Simulation summary

compound; functional; area-specific resistance (ASR) [fΩ m²]
Σ17(410) W GB with B_i at site 1; r2SCAN (our DFT code, on a learned potential's structure, lead ang: 30, transmission mesh ang: 130); 1.056
Σ17(410) GB of Cu with its spacious and compact Cu sites both vacant; r2SCAN (CP2K, on a learned potential's structure); 0.271
Σ17(530) Mo GB with O_i at site 1; LDA (SIESTA, unrelaxed, minimal basis); 0.5852
Σ3(111) grain boundary in Ir with P at interstitial site 1; LDA (SIESTA, on a learned potential's structure, single-ζ); 1.237
Σ = 3 (111) boundary in molybdenum with S_Mo at the site of small free volume; LDA (SIESTA, unrelaxed, minimal basis); 0.845
(101̄4) ruthenium grain boundary (form 2) containing an interstitial carbon impurity at position 2; r2SCAN (our DFT code, on a learned potential's structure); 0.4739
Cu Σ11(113) grain boundary with C at interstitial site 1, C substituted at the loose site and a vacancy at the tight site in a 3-fold supercell; LDA (SIESTA, on a learned potential's structure, single-ζ); 0.7585
Σ17(530) boundary in tungsten (second structure) decorated with one boron atom in cavity 1 and one carbon atom in cavity 2; r2SCAN (CP2K, on a learned potential's structure); 1.244
Mo Σ3(111) GB (model 2); r2SCAN (CP2K, on a learned potential's structure); 0.899
Σ11(113) Cu GB with Si inserted interstitially at position 1; r2SCAN (CP2K, on a learned potential's structure); 0.4015
Ru (101̄3) GB (2× cell) with V_Ru (loose site) + V_Ru (tight site); r2SCAN (our DFT code, on a learned potential's structure); 0.6006
(112̄1) Ru GB with S solute occupying the substitutional site with less free volume; LDA (CP2K, unrelaxed, minimal basis); 0.486